{"compound": "aminated monoclinic HfO2(001), with 3.8 bridging NH2 and 3.8 bridging OH per nm²", "system": "reaction [C6H6N]* + HfCl4 → Cl* + [C6H6N]HfCl3 at a full inhibitor layer of aniline (bound by aniline + NH2* → C6H6N* + NH3; 3.8 per nm²), 1.06 nm² cell, gas at 10 Pa", "method": "transition-state theory on ωB97M-V//r2SCAN+rVV10", "remark": "not checked against measurements; in the adsorbed product the ligand only bridges to the surface; no saddle was found; the products lie above the transition state; the slab has a lower form; with estimated vibrations", "log10 of the net rate per site in s⁻¹, ignoring competing reactions (150 °C)": -4.6, "log10 of the net rate per site in s⁻¹, ignoring competing reactions (250 °C)": -5.2, "log10 of the net rate per site in s⁻¹, ignoring competing reactions (350 °C)": -3.8}